formula, space group, functional, remark, average bond length from Zn to its 12 closest atoms [Å], average bond length from In to its 12 closest atoms [Å]
ZnIn3Al6, P1, PBEsol, doubtful: the result may have an error that comes from the set-up or the analysis, 3.048, 3.220